Simulation summary

perturbation theory (r2SCAN) gives Sr3SnI2 (C2/m) (temperature: 900, bands: hse06, carriers: electrons, doping: 19) an ε_∞ used in AMSET of 7.8.